Simulation summary

α-cristobalite SiO2(101) with 4.9 single silanols per nm², band of the O-H stretch of weakly hydrogen-bonded OH bonded to Hf and Si (one mode per cell) at the reacting site after the step Ga-O-H* + HfCl4 → Ga-O-HfCl3* + HCl (earlier: GaMe3 binds at O-H and loses Me as CH4, then H2O replaces the grafted group's Me with OH, releasing CH4 (twice)), 1.6 nm² cell
functional: rev-vdW-DF2
remark: such values missed their lab check in r2SCAN+rVV10; the product may have lower forms
harmonic vibrational wavenumber ν̃: 3390 cm-1

OH-covered monoclinic HfO$_2$($\bar{1}$11) (2.3 terminal OH nm⁻², 2.3 bridging OH nm⁻²), gain peak (mostly the wag of CH2 bonded to two C) in the infrared difference spectrum (after less before, reacting groups only, field normal to the surface, 20 cm-1 line width) of the step O-H* + Si(nPr)Cl3 → O-Si(nPr)Cl2* + HCl, simulation cell of 1.3 nm²
functional: r²SCAN+rVV10
remark: such values missed their lab check in r2SCAN+rVV10; the product may have lower forms
harmonic vibrational wavenumber ν̃: 1349 cm-1

pristine β-Si$_3$N$_4$(0001), gain peak (mostly the antisymmetric C-H stretch of CH3 bonded to Si) in the infrared difference spectrum (after less before, reacting groups only, field normal to the surface, 20 cm-1 line width) of the step SiMe3(NMe2) → SiMe3* + NMe2*, simulation cell of 1.5 nm²
functional: r²SCAN+rVV10
remark: such values missed their lab check in r2SCAN+rVV10; the product may have lower forms
harmonic vibrational wavenumber ν̃: 3187 cm-1